First-principles data

LiBi3O4At2 (space group Amm2); r2SCAN+SOC; spin splitting of the valence band: 23 meV; spin-orbit-induced spin splitting in the conduction band: 260 meV; conduction band spin splitting parameter αc: 2.4 eV Å
KCoPO4·H2O (space group Pc); r2SCAN+U shifted to the HSE06 gap; RI at 589 nm (along b): 1.62; real part of the refractive index at 589 nm with the electric field 49° off the a axis: 1.63; RI at 589 nm (10° from the c axis): 1.65
Ag2HgI3Br (space group Cm); r2SCAN+rVV10; electron DOS effective mass: 0.27 m_0; electron effective density of states (Nc) at 300 K: 3.6e+18 per cm³; E_CB2 − E_CB1: 1.87 eV; effective mass (holes): 1.3 m_0; hole DOS effective mass: 2.8 m_0; effective density of states at the valence band edge at 300 K: 1.2e+20 per cm³
Ca5Pd2Bi (space group I4/mcm); DFT (r2SCAN); imaginary part of the dielectric constant due to interband transitions at 0.5 eV: 51; imaginary part of the dielectric constant due to interband transitions at 0.75 eV: 35; imaginary part of the dielectric constant due to interband transitions at 1 eV: 20; imaginary part of the dielectric constant due to interband transitions at 1.25 eV: 13; imaginary part of the dielectric constant due to interband transitions at 1.5 eV: 13; imaginary part of the dielectric constant due to interband transitions at 2 eV: 9.5
Au2RhIn (space group P4/mmm); DFT (r2SCAN); incompressibility: 161 GPa
La2Cu4GaAl (space group P-3m1); DFT (r2SCAN); Bader volume averaged over La sites: 24.5 Å³; Bader volume averaged over Cu sites: 18.8 Å³; Bader volume averaged over Ga sites: 19.9 Å³; Bader volume averaged over Al sites: 13.5 Å³
Ti4C2S (space group Cmcm); DFT (r2SCAN); mean net atomic charge of Ti from Bader analysis: 1.44 e; mean net atomic charge of C from Bader analysis: -2.08 e; mean net atomic charge of S from Bader analysis: -1.59 e
C11H14N2O3 (space group P1); r2SCAN+rVV10; E(VB) − E(VB−1): 0.12 eV
Ba2MgAsP (space group Cmc21); r2SCAN+rVV10; As NQCC (absolute value): 65.4 MHz; highest nuclear quadrupole resonance frequency of arsenic: 37.3 MHz; principal component of the electric field gradient at the phosphorus site: -2.49 ×10²¹ V/m²; EFG asymmetry parameter η at the P site: 0.61
K2TiF6 (space group Fm-3m); r2SCAN+SOC; spin splitting of the valence band: 0.00 meV; valence-band spin-splitting strength αv: 0.00 eV Å; spin-orbit-induced spin splitting in the conduction band: 0.00 meV; conduction band spin splitting parameter αc: 0.00 eV Å
CsCl-type ThBi; r2SCAN+rVV10; imaginary part of the dielectric constant due to interband transitions at 0.5 eV: 17; imaginary part of the dielectric constant due to interband transitions at 0.75 eV: 18; imaginary part of the dielectric constant due to interband transitions at 1 eV: 17; imaginary part of the dielectric constant due to interband transitions at 1.25 eV: 16; imaginary part of the dielectric constant due to interband transitions at 1.5 eV: 16; imaginary part of the dielectric constant due to interband transitions at 2 eV: 20
CaYCuSeS2 (space group Cmcm); DFT (r2SCAN); mean net atomic charge of Ca from Bader analysis: 1.54 e; mean net atomic charge of Y from Bader analysis: 1.98 e; mean net atomic charge of Cu from Bader analysis: 0.32 e; mean net atomic charge of Se from Bader analysis: -1.22 e; mean net atomic charge of S from Bader analysis: -1.31 e
YSc2ZrSb2 (space group I4mm); DFT (r2SCAN); bulk resistivity times mean free path along the axis where the product is largest: 47.0 ×10⁻¹⁶ Ω m²; spin polarisation of the current: 16 %
RbSrInO3 (space group Cmcm); DFT (r2SCAN); average volume per atom: 18.8 Å3/atom
SrPt4Ge12 (space group Im-3); DFT (r2SCAN); CIELAB lightness L*: 73; CIELAB a*: 2; b* (CIELAB color): -5; chroma (C*ab): 5
Y2Cu2Au (space group P4/mbm); DFT (r2SCAN); imaginary part of the dielectric constant due to interband transitions at 3 eV: 7.0; imaginary part of the dielectric constant due to interband transitions at 5 eV: 6.5
Ti3Ta3Sn2 (space group Pmm2); DFT (r2SCAN); total spin magnetization with SOC: 3.54 μB per formula unit
KNaMoBr6 (space group P-31c); r2SCAN+U+rVV10; Curie temperature (Tc): 11 K; T_ord (mean field): 14 K; ΘCW: 14 K; width of the magnon spectrum: 4.8 meV; spin stiffness D: 32 meV Å²; exchange stiffness: 0.09 pJ/m
CaZrO3 (space group I4/mcm); DFT (r2SCAN); convex hull distance ΔE_hull: 73 meV per atom; cohesive energy of the solid: 6.78 eV/atom; crystallographic density Dx: 4.52 g/cm³; vs measured: CaZrO3 (perovskite type, Pnma): density = 4.621 g/cm³ (X-ray cell volume)
Cu2FeF9 (space group P-3m1); r2SCAN+U; elastic constant C11: 188 GPa; elastic constant C12: 64.3 GPa; elastic constant C13: 95.1 GPa; elastic constant C33: 157 GPa; elastic constant C44: 92.5 GPa; elastic constant C14: -43.5 GPa
InGa3Sn (space group P-1); DFT (r2SCAN); DOS at the Fermi level (SOC included): 0.41 per eV per atom
LiAc2RuO6 (space group C2/m); hybrid DFT (HSE06); theoretical smallest valence-to-conduction band separation at the same k-point: 2.59 eV
C5H4NO3PSn (space group P21/c); r2SCAN+rVV10; n(Sn 5p) per atom summed over filled states: 1.2; centroid of the occupied Sn 5p PDOS (E_VBM = 0): -2.89 eV; n(C 2p) per atom summed over filled states: 2.9; centroid of the occupied C 2p PDOS (E_VBM = 0): -5.38 eV; n(P 3p) per atom summed over filled states: 1.3; centroid of the occupied P 3p PDOS (E_VBM = 0): -5.94 eV
Ho2MgGe2 (space group P4/mbm); DFT (r2SCAN); mean net atomic charge of Ho from Bader analysis: 1.40 e; mean net atomic charge of Mg from Bader analysis: 1.04 e; mean net atomic charge of Ge from Bader analysis: -1.92 e
CuTi4N2S (space group P-6m2); DFT (r2SCAN); mean net atomic charge of Cu from Bader analysis: -1.10 e; mean net atomic charge of Ti from Bader analysis: 1.56 e; mean net atomic charge of N from Bader analysis: -1.90 e; mean net atomic charge of S from Bader analysis: -1.34 e
YPd4Sn6 (space group I-42m); DFT (r2SCAN); real permittivity ε′ at 633 nm: 1.1; ε2 at 633 nm: 20
ScHfZn4 (space group F-43m); DFT (r2SCAN); modulus of the Sc atomic spin moment with SO coupling: 0.51 μB; modulus of the Hf atomic spin moment with SO coupling: 0.52 μB; total spin magnetization with SOC: 1.76 μB per formula unit
InSbSe3 (space group Cmc21); r2SCAN+rVV10; mean net atomic charge of In from Bader analysis: 1.17 e; mean net atomic charge of Sb from Bader analysis: 1.01 e; mean net atomic charge of Se from Bader analysis: -0.73 e
Ba4Zn6F19 (space group I23); DFT (r2SCAN); shear modulus G: 28.1 GPa; Young's modulus E: 73.6 GPa; Poisson coefficient: 0.31; crystallographic density Dx: 5.09 g/cm³; inverse volume compressibility: 63.7 GPa; universal anisotropic index: 0.01
HfRh (space group Pnma); DFT (r2SCAN); imaginary part of the dielectric constant due to interband transitions at 3 eV: 18; imaginary part of the dielectric constant due to interband transitions at 5 eV: 13
Co2RuIr9 (space group P4/mmm), 193Ir Mössbauer resonance; DFT (r2SCAN); site-averaged isomer shift δIS (rel. to Ir metal): 0.42 mm/s
Ca5Au4In (space group P4/mmm); DFT (r2SCAN); distance between the nearest calcium and gold atoms: 3.11 Å; distance between the nearest calcium and indium atoms: 3.33 Å